Simulation summary

Within r²SCAN, TiFe$_{2}$Sn (space group Fm-3m) (at the lattice parameters of TiRu$_{2}$Sn) (remark: doubtful) is found to have a mean distance to the nearest neighbour of 2.707 Å and a mean distance from the Fe site to its 8 nearest neighbours of 2.707 Å.
Within HSE12, cubic perovskite calcium ferrate(IV) (remark: without LO-TO splitting) is found to have a top optical phonon of 622 cm⁻¹.
CaLa$_{2}$HfO$_{6}$ (space group R3) was studied in EV93 (remark: doubtful), where its hole mass (harmonic mean over directions) equals 2.376 m_e.
rhombohedral graphite (carbon) (+2% strain along [11-20], no Poisson relaxation) was studied in TASK (remark: doubtful: the gap is so narrow that the bands may be crossed or inverted), where its calculated smallest direct gap equals 0.025 eV. In experiments on unstrained C (diamond, Fd-3m), the smallest direct gap is 7.3 eV (Γ25'v to Γ15c).
Within MACE-MPA-0 (machine-learned potential), CaRuO$_{4}$ (space group I4$_{1}$/a) (-0.5% equibiaxial strain in (001)) (remark: without LO-TO splitting) is found to have a top optical phonon of 763 cm⁻¹.
Within r²SCAN, PtGe$_{2}$ (platinum digermanide) (space group Pnnm) is found to have a density of states within about 0.2 eV of the Fermi level of 0.361 states/eV per atom.
AgMn$_{2}$GaTe$_{4}$ (space group I-42m) was studied in r²SCAN (remark: not the ground state; without LO-TO splitting), where its top optical phonon equals 197 cm⁻¹.
Mg$_{2}$Sc$_{3}$Cu (space group P4/mmm) was studied in PBEsol, where its energy of formation equals -0.10 eV per atom.
Within PET-MAD-S 1.6+D3(BJ) (machine-learned potential), SrCoO$_{6}$Br (space group P312) (uniaxially strained by -0.5% along [0001]) is found to have a volume of 12.2 Å³ per atom.
InAl$_{2}$N$_{3}$ (space group P-3m1) was studied in r²SCAN (remark: without LO-TO splitting), where its top optical phonon equals 729 cm⁻¹.
La$_{3}$Bi$_{6}$Sb$_{2}$As (space group C2/m) was studied in r²SCAN, where its energy of formation equals -0.62 eV per atom.
Cs$_{2}$HgPo$_{2}$ (space group C2/m) (uniaxially strained by +0.5% along [001]) was studied in HSE06, where its calculated smallest direct gap equals 1.821 eV.
SnPtS$_{4}$ (space group Imma) was studied in r²SCAN, where its volume equals 22.2 Å³ per atom.
Within r2SCAN+SOC, Ti$_{2}$CN (space group Pmma) is found to have a density of states within about 0.2 eV of the Fermi level of 0.419 states/eV per atom.
Within CHGNet 0.3.0 (machine-learned potential), ordered BeS$_{0.5}$Se$_{0.5}$ (space group P-4m2) (uniaxially strained by +1.6% along [110]) is found to have an energy relative to the unstrained cell of 0.542 meV/atom and a uniaxial stress, positive in tension of 0.612 GPa.
Within PET-OMAD-S+D3(BJ) (machine-learned potential), BeCd$_{4}$SeTe$_{4}$ (space group R3m) is found to have a lowest optical phonon at the zone centre (negative if imaginary) of 20.42 cm⁻¹.